Within r2SCAN+rVV10, a tetragonal TiAl(001)/PbFCl-type BaHCl(001) junction is found to have a shortest distance across the interface of 2.53 angstrom and an interface dipole potential step ΔV of 1.96 eV.

Within r2SCAN+rVV10, Fm-3m LaP(100) on Fm-3m CaO(100) is found to have a work of separation of 0.583 J/m2, a shortest distance across the interface of 2.50 angstrom and an interface dipole potential step ΔV of 1.20 eV.

I-42m Ag2ZnSnS4(001) on I41/a CaMoO4(001) was studied in r2SCAN+rVV10, where its work of separation equals 0.508 J/m2, its shortest distance across the interface equals 2.52 angstrom and its interface dipole potential step ΔV equals 0.472 eV.

P4/mmm BaNb4O6(001) on Fdd2 Y3Ge5(001) was studied in r2SCAN+rVV10, where its work of separation equals 1.24 J/m2, its shortest distance across the interface equals 2.29 angstrom and its contact potential difference Φ(film) − Φ(substrate) equals -1.57 eV.

Within r2SCAN+rVV10, a tetragonal MgF2(110)/orthorhombic RuSb2(010) junction is found to have a work of separation of 0.210 J/m2, a shortest distance across the interface of 2.42 angstrom and an interface dipole potential step ΔV of -0.180 eV.

MoSi2N4/MoTe2 bilayer was studied in r2SCAN+rVV10 with HSE06 band edges (remark: this method failed a lab check: barrier for holes), where its valence-band offset (bottom layer minus the top layer) equals 0.954 eV.

the ZnO/CdZnO (12.5% Cd) interface grown on In0.125Ga0.875N(0001) was studied in HSE06+SOC (remark: this method failed a lab check: barrier for holes), where its valence-band offset (first layer minus the second layer) equals -0.0615 eV.

Within a dielectric-dependent hybrid+SOC, Ba0.5Pb0.5ZrO3/LaAl0.25Sc0.75O3 on Ba0.5Pb0.5Hf0.5Ti0.5O3(001) (remark: this method failed a lab check: barrier for electrons) is found to have a conduction-band offset (second layer minus the first layer) of 1.64 eV.

an antifluorite Ir2P(100)/tetragonal BaCu2O2(001) junction was studied in r2SCAN+rVV10, where its shortest distance across the interface equals 2.19 angstrom and its interface dipole potential step ΔV equals 2.61 eV.

Cd2Ge2As3N [C2, monoclinic] was studied in DFT-r2SCAN, where its crystallographic density Dx equals 5.85 g/cm3, its energy above the lowest-energy combination of other phases equals 115 meV atom⁻¹, its crystal binding energy relative to isolated atoms equals 2.96 eV atom⁻¹ and its N(EF) equals 0.00 per eV per atom.

Within r2SCAN+rVV10, a WC-type MoP(10-11)/cubic Mg2Sn(111) junction is found to have a shortest distance across the interface of 2.51 angstrom and an interface dipole potential step ΔV of 1.24 eV.

Within r2SCAN+rVV10, a tetragonal Sn(100)/α-Ta(110) junction is found to have a work of separation of 2.87 J/m2, a shortest distance across the interface of 2.79 angstrom and a contact potential difference Φ(film) − Φ(substrate) of -0.736 eV.

Within r2SCAN+rVV10, a cubic ScAs(100)/tetragonal BaO2(001) junction is found to have a shortest distance across the interface of 2.27 angstrom and an interface dipole potential step ΔV of 2.24 eV.

P63/mmc WS2(0001) on P63mc BeO(0001)A was studied in r2SCAN+rVV10 with HSE06 band edges, where its valence-band offset (film minus the substrate) equals 2.01 eV and its conduction-band offset (film minus the substrate) equals -6.08 eV.

P-3m1 MgBe2N2(0001) on Pca21 HfO2(210) was studied in r2SCAN+rVV10 with HSE06 band edges, where its valence-band offset (film minus the substrate) equals 1.87 eV and its conduction-band offset (film minus the substrate) equals 1.26 eV.

Within r2SCAN+rVV10, an orthorhombic SrSn(010)/tetragonal Li2CN2(100) junction, lattice match 2 (remark: this method failed a lab check: work of separation) is found to have a work of separation of 0.398 J/m2.

P-4m2 Ga2AsP(001) [zincblende (100)] on I41/amd TiO2(112) was studied in r2SCAN+rVV10 with HSE06 band edges, where its valence-band offset (film minus the substrate) equals 3.32 eV and its conduction-band offset (film minus the substrate) equals 1.48 eV.

Fm-3m CaF2(111) on Pnma Ca3SiO(110), fit 3 was studied in r2SCAN+rVV10, where its work of separation equals 0.627 J/m2, its shortest distance across the interface equals 2.36 angstrom and its interface dipole potential step ΔV equals -0.699 eV.

hexagonal Hf5Si3(10-10)/tetragonal Cu2HgGeS4(001) was studied in r2SCAN+rVV10 with HSE06 band edges (remark: this method failed a lab check: a barrier's change between two metals on one substrate), where its electron Schottky barrier equals 0.526 eV and its hole Schottky barrier equals 0.557 eV.

Within r2SCAN+rVV10, the (1 0 2) face of chalcopyrite MgSiAs2 [I-42d, tetragonal] is found to have a γ_surf of 0.87 J/m2.

a cubic RhSi(110)/perovskite LaLuO3(100) junction was studied in r2SCAN+rVV10 (remark: this method failed a lab check: work of separation), where its work of separation equals 1.53 J/m2.

Within r2SCAN+rVV10, a cubic HfO2(110)/cubic CdSe(110) junction is found to have a work of separation of 0.759 J/m2, a shortest distance across the interface of 2.25 angstrom and an interface dipole potential step ΔV of -1.65 eV.

Within r2SCAN+rVV10, a cubic BeSe(110)/tetragonal BaWO4(101) junction, lattice match 3 is found to have a work of separation of 0.710 J/m2, a shortest distance across the interface of 1.59 angstrom and an interface dipole potential step ΔV of 2.34 eV.

Within r2SCAN+rVV10 with HSE06 band edges, the cubic CdS(110)/hexagonal Ba4Ta2O9(0001) heterojunction, lattice match 2 is found to have a valence-band offset (film minus the substrate) of 0.820 eV and a conduction-band offset (film minus the substrate) of -2.67 eV.

the ZnCdSe (43.75% Zn)/Zn0.375Cd0.0625Mg0.5625S0.625Se0.375 interface grown on InP(001) was studied in HSE06+SOC, where its conduction-band offset (second layer minus the first layer) equals 0.791 eV, its valence-band offset (first layer minus the second layer) equals 0.609 eV, its calculated energy gap of the first layer equals 1.68 eV and its calculated energy gap of the second layer equals 3.08 eV.

Within r2SCAN+rVV10 with HSE06 band edges, Fm-3m NaBr(100) on Fm-3m CsF(100) is found to have a valence-band offset (film minus the substrate) of 2.17 eV and a conduction-band offset (film minus the substrate) of 0.160 eV.

Within r2SCAN+rVV10, a cubic ZrO2(110)/monoclinic TaON(100) junction is found to have a work of separation of 1.54 J/m2, a shortest distance across the interface of 1.83 angstrom and an interface dipole potential step ΔV of -0.681 eV.

Within r2SCAN+rVV10, a hexagonal Mg(10-11)/cubic CdS(110) junction, lattice match 3 is found to have a shortest distance across the interface of 2.48 angstrom and an interface dipole potential step ΔV of -0.635 eV.

Within r2SCAN+rVV10 with HSE06 band edges, the orthorhombic SiS2(010)/monoclinic As2Te3(001) heterojunction is found to have a valence-band offset (film minus the substrate) of -2.04 eV and a conduction-band offset (film minus the substrate) of 1.17 eV.

Within HSE06+SOC, the InP/ZnSe interface grown on ZnSe0.75Te0.25(110) (remark: this method failed a lab check: barrier for electrons) is found to have a conduction-band offset (second layer minus the first layer) of 0.135 eV.

Within r2SCAN+rVV10 with HSE06 band edges, Pnma Sr2Ge(001) on P21/c TaON(100) is found to have a valence-band offset (film minus the substrate) of 2.50 eV and a conduction-band offset (film minus the substrate) of 0.203 eV.

an orthorhombic SrCaSn(100)/rhombohedral ScBO3(10-11) junction was studied in r2SCAN+rVV10, where its work of separation equals 1.07 J/m2, its shortest distance across the interface equals 2.30 angstrom and its interface dipole potential step ΔV equals -0.200 eV.